DFT results

When a Mg-for-Si substitution next to a B-for-Si substitution in 4H-SiC (4H polytype, charge -2, spin 1/2, on the quasi-cubic site of Si and the quasi-cubic site of Si, about C1 symmetry, nucleus: Mg with 4 C at 2.07 to 2.20 Å, part of the defect, 2.2 Å from the atom with the most spin) is calculated with PBEsol on HSE06 geometries (remark: the isotropic part lacks core polarization), the ²⁵Mg isotropic hyperfine coupling constant is 0.04 MHz and the anisotropic ²⁵Mg hyperfine coupling constant b (A∥ = a + 2b) is -3.02 MHz.
When an O monovacancy next to a Ti-for-Mg substitution in periclase (MgO) (charge -1, spin 3/2, about C4v symmetry, nucleus: Mg with 5 O at 2.11 to 2.15 Å, 2.81 Å from the atom with the most spin, mean of 4 alike) is calculated with PBEsol on HSE06 geometries (remark: not a gapped ground state in this method; the isotropic part lacks core polarization), the ²⁵Mg isotropic hyperfine coupling constant is -7.90 MHz and the anisotropic ²⁵Mg hyperfine coupling constant b (A∥ = a + 2b) is -0.60 MHz.